MoO3 (molybdic anhydride), two-dimensional crystal, ε_biax = -0.8% in plane by DFT-HSE06 => ionization potential 9.52 eV
Y2Se3 (diyttrium triselenide), two-dimensional crystal by MS2 => ionization potential 6.97 eV
BiIn2SbTe6, two-dimensional crystal, uniaxial strain of +1% parallel to the shortest primitive vector by DFT-PBE (remark: doubtful) => ionization potential 5.21 eV
PtSe2 (platinum(IV) selenide), two-dimensional crystal, uniaxial strain ε_yy = +1.2%, y in-plane and ⊥ shortest lattice vector by DFT-PBEsol => ionization potential 5.71 eV
BN (boron nitride), two-dimensional crystal by PW91 => ionization potential 5.87 eV
HfZrS2Se2, two-dimensional crystal, ε_biax = +2% in plane by HSE03 => ionization potential 6.40 eV
MoSe2 (molybdenum(IV) selenide), two-dimensional crystal by RPBE => ionization potential 5.23 eV
InGaTe2, two-dimensional crystal by PBE+D3(BJ) (remark: doubtful) => ionization potential 5.33 eV